Computed values

Compound & Space group & Case & Method & Remark & a [angstrom] \\
\hline
PbCdO2 & Pnma & at 8 GPa & r2SCAN meta-GGA & doubtful: two programs disagree under PBEsol & 5.740 \\